Task: estimate the PBE0-D3(BJ)//ωB97X-D3(BJ) result for the gas-phase dissociation RhCp(CO)(py) → RhCp(py) + CO (py: pyridine) (remark: not checked against measurements).
Answer: BDE(0 K) 1.50 eV

Q: What does B2GP-PLYP-D3(BJ)//ωB97X-D3(BJ) give for the gas-phase dissociation AcOnBu → CH3CH2CH2CHOC(O)CH3 + H (parent molecule: butyl acetate) (remark: not checked against measurements)?
A: The BDE(0 K) is 4.06 eV.

Q: What does B2GP-PLYP-D3(BJ)//ωB97X-D3(BJ) give for the gas-phase bond fission of SnOBr2 yielding SnBr2 + O (remark: not checked against measurements)?
A: The BDE(0 K) is 2.38 eV.

Q: What does ωB97M-V//ωB97X-D3(BJ) give for the gas-phase dissociation TaCl5(NHMe2) → TaCl4(NHMe2) + Cl (remark: not checked against measurements)?
A: The BDE(0 K) is 3.56 eV.